First-principles data

1. amorphous oxide with a metal composition of In:Ga:Zn = 3:1:2, O atom (neighbours Zn at 1.95 Å (which has 4 O), Zn at 2.07 Å (4 O), In at 2.18 Å (5 O), In at 2.22 Å (5 O)), quenched sample no. 6, free of defects: r2SCAN (remark: not checked against measurements; a learned potential made the glass) initial-state O 1s binding-energy shift (relative to its element's mean in the defect-free film) 0.35 eV
2. amorphous In-Ga-Zn oxide (In:Ga:Zn = 2:1:1), O atom (bonded to 2 In and 1 Zn; to 3 In and 1 Zn without the defect; 2.07 Å from the defect) at interstitial H (charge -1; as a hydroxyl; nearest metals In at 2.4 Å, In at 2.6 Å, Zn at 2.6 Å, In at 2.6 Å and In at 3.3 Å): r2SCAN (remark: not checked against measurements; a learned potential made the glass; it may ionize in a larger cell; metals trap two of the electrons, and in HSE06 such forms are almost never as stable as charge +1; without the cell's charged background, about 0.2 eV higher per unit of positive charge; with the core hole its sign may differ) initial-state O 1s binding-energy shift (relative to its element's mean in the defect-free film) -0.53 eV, initial-state O 1s binding-energy shift (relative to the same atom without the defect) -0.41 eV
3. amorphous oxide with a metal composition of In:Ga:Zn = 10:1:1, O atom (bonded to 4 In; 2.97 Å from the defect) at an O vacancy holding one H (charge +1; as H on metal; the missing O was bonded to 4 In; nearest metals In at 2.1 Å, In at 2.2 Å, In at 2.3 Å, In at 2.6 Å and In at 3.5 Å): r2SCAN (remark: not checked against measurements; a learned potential made the glass; without the cell's charged background, about 0.2 eV higher per unit of positive charge; with the core hole its sign may differ) initial-state O 1s binding-energy shift (relative to its element's mean in the defect-free film) -0.23 eV, initial-state O 1s binding-energy shift (relative to the same atom without the defect) -0.18 eV
4. amorphous InGaZnO4 of low density (5.24 g/cm³), O atom (bonded to 1 In and 2 Zn; to 1 In, 1 Ga and 2 Zn without the defect; 2.89 Å from the defect) at an O vacancy holding one H (charge +1; as H on metal; the missing O was bonded to 1 In, 2 Ga and 1 Zn; nearest metals Ga at 2.0 Å, Ga at 2.0 Å, Zn at 2.1 Å, In at 2.4 Å and Zn at 3.7 Å): r2SCAN (remark: not checked against measurements; a learned potential made the glass; the structure isn't a minimum in HSE06; without the cell's charged background, about 0.2 eV higher per unit of positive charge; with the core hole its sign may differ) initial-state O 1s binding-energy shift (relative to its element's mean in the defect-free film) -0.46 eV, initial-state O 1s binding-energy shift (relative to the same atom without the defect) -0.19 eV